Simulation summary

With r²SCAN, we obtain for a neutral Ir antisite on the Fe site in V₆FeIr intermetallic (Pm3̄) (32-atom supercell) a mean outward relaxation of the nearest neighbours around the defect of 0.040 angstrom and a maximum host-atom displacement of 0.042 angstrom.